DFT results

Within PBE+D3(BJ), monoclinic As$_4$OSe$_4$Te in Cm, #8 (on the lattice of Sb4OSe4Te) is found to have a nearest-neighbor distance averaged over all atoms of 2.413 Å and an As-site bond distance averaged over the first neighbor shell of 2.683 Å.
Within MACE-MPA-0 (machine-learned potential), a nanosheet of ZrSSe is found to have a lowest optical phonon frequency at Γ (imaginary shown as negative) of 118.4 1/cm.
Within r²SCAN, monoclinic CoPdTe$_4$ in P2/m, #10 (-2.4% biaxial strain in the (001) plane) is found to have a calculated E$_g$ of 0.00 eV.
orthorhombic CrTa in Cmmm, #65 was studied in r²SCAN, where its average volume per atom equals 14.9 Å3/atom.
orthorhombic VSnS$_4$ in Imma, #74 was studied in GGA-PBE, where its average DOS within approximately ±0.4 eV of the Fermi level equals 0.501 states/eV per atom, its electron spin polarization in an energy window around E$_F$ equals 47.37 % and its maximum local spin moment equals 0.860 Bohr magnetons.
rhombohedral iron(III) oxide (Fe$_2$O$_3$) in R-3c, #167 (+1.5% biaxial strain in the (10-10) plane, other dimensions held) was studied in GGA-PBEsol, where its average DOS within approximately ±0.2 eV of the Fermi level equals 0.817 states/eV per atom, its electron spin polarization in an energy window around E$_F$ equals -94.80 %, its maximum local spin moment equals 0.947 Bohr magnetons, its energy difference ΔE with respect to the unstrained lattice equals 6.605 meV/atom and its average in-plane stress (tensile positive) equals 8.726 GPa. Measurements on unstrained Fe2O3 (α, corundum, R-3c) find an ordered moment of 5 μB (for Fe).
hexagonal WMoSe$_4$ in P-6m2, #187 (+1% biaxial strain in the (0001) plane) was studied in LDA, where its direction-averaged hole mass m$_h$ (harmonic mean) equals 0.818 mₑ.
cubic CoPt in Pm-3m, #221 was studied in GGA-PBEsol, where its magnetic moment equals 1.16 μB per atom. Experiment gives CoPt (tetragonal, P4/mmm) a saturation moment per atom of 1.18 μB (low temperature).
Within GGA-PBEsol, PtNi3SiGe3 in Pm (-0.8% biaxial strain in the (001) plane) is found to have a unit-cell parameter a of 5.329 Å, a length of lattice vector b of 3.451 Å, a c-axis lattice parameter of 5.876 Å, a mass per unit volume of 9.484 g/cm³, a nearest-neighbor distance averaged over all atoms of 2.340 Å and a shortest Ge–neighbor distance in the first coordination shell of 2.298 Å.
Within HSE, beta-silicon nitride is found to have a calculated E$_g$ of 5.76 eV. Measurements on Si3N4 (amorphous) find a band gap of 5.0 eV (298 K).
Pt6GeSi2 in P31m was studied in GGA-PBE (remark: doubtful: it includes the strain energy of another functional's geometry), where its formation enthalpy equals -0.47 eV/atom.
Within GGA-PBEsol, cubic Li$_3$Zn in Fm-3m, #225 is found to have a mass per unit volume of 2.265 g/cm³, a nearest-neighbor distance averaged over all atoms of 2.738 Å, a unit-cell parameter a of 6.323 Å and a mean bond length between the Zn site and its 8 nearest neighbours of 2.738 Å.
cubic SnSiO$_4$ in F-43m, #216 was studied in SCAN, where its formation enthalpy equals -2.17 eV/atom.
trigonal Si$_2$CGe in P3m1, #156 (-2.4% uniaxial strain along [0001]) was studied in r²SCAN, where its unit-cell parameter a equals 3.468 Å, its c-axis lattice parameter equals 5.755 Å, its mass per unit volume equals 3.901 g/cm³, its nearest-neighbor distance averaged over all atoms equals 2.025 Å, its shortest C–neighbor distance in the first coordination shell equals 1.892 Å and its largest C–ligand distance in the first coordination shell equals 2.067 Å.
ScTaPd2Sn2 in R3m was studied in r²SCAN, where its calculated direct gap E$_g$,dir equals 1.240 eV.
Within GGA-PBEsol, monoclinic Sn$_4$SeTe$_3$ in C2/m, #12 (on the lattice of Ge4SeTe3) is found to have a calculated E$_g$ of 0.00 eV.